First-principles data

Within DFT-HSE06, a Si-on-Hf substitution next to a missing Hf atom in ordered Hf0.5Zr0.5O2 (space group Pc, No. 7) (ordered alloy) is found to have a metastable (-2/-3) CTL above the VBM of 2.13 eV and a metastable (-2/-3) CTL below the CBM of 3.45 eV.
Within DFT-r2SCAN, a (001) slab of La6Ir2O (space group P21/c, No. 14) (outermost layer half a plane of O, subsurface 2 La) is found to have a workfunction of 2.52 eV.
Within DFT-r2SCAN, a self-trapped hole in BaBi2B4O10 (space group P21/c) is found to have a stabilisation energy of the self-trapped state of 0.51 eV, a level position above the VBM of 1.70 eV and a structural distortion energy ΔE_dist of 1.19 eV.
A Na-on-Zn substitution next to a S-on-O substitution in wurtzite ZnO was studied in DFT-HSE06, where its total magnetisation (charge state +3) equals 0 Bohr magnetons, its total magnetisation (charge state +1) equals 0 Bohr magnetons and its total magnetisation (charge state -1) equals 0 Bohr magnetons.
W2SeS3 (space group Pm) was studied in r²SCAN+rVV10, where its average volume per atom equals 18.8 A^3/atom.
A (11-20) slab of CaSc3(BO3)4 (space group R32, No. 155) (outermost layer O, subsurface 2 O and Sc) was studied in DFT-r2SCAN, where its workfunction equals 6.64 eV.
Within r²SCAN+rVV10, NpBr4 (space group C2/m, No. 12) is found to have a magnitude of the Np spin magnetic moment with spin-orbit coupling of 2.78 Bohr magnetons and a total spin magnetic moment with spin-orbit coupling of 2.88 μB per formula unit.
Within r²SCAN+rVV10, the (010) surface of OsBr4 (space group Pbca) (ending in Br over Br and Os, from the bulk band edges) is found to have a valence band maximum below the vacuum level of 6.16 eV.
Within DFT-HSE06, a (100) slab of Bi6MgNb3O18 (space group P1, No. 1) (outermost layer O, subsurface Bi, from the bulk band edges) is found to have a valence band maximum below the vacuum level of 6.17 eV.
Within r²SCAN+rVV10 with HSE06 band edges, a F-on-Se substitution in Er2MgSe4 spinel (remark: 4f levels left out) is found to have a (+1/0) CTL above the VBM of 2.15 eV and a (+1/0) CTL below the CBM of 0.03 eV.
N on S's site in Ag2ZnSiS4 (space group Pmn21) (site 2a at 0 0.65 0.32) was studied in DFT-HSE06, where its (0/-1) CTL above the VBM equals 0.59 eV and its (0/-1) CTL below the CBM equals 1.95 eV.
Within DFT-r2SCAN, P in dilute solid solution in MnCoGe (space group Pnma, No. 62) (remark: it replaces Ge) is found to have a ΔH_sol at saturation of 0.02 eV and a volume change of -2.8 Å³ per solute atom.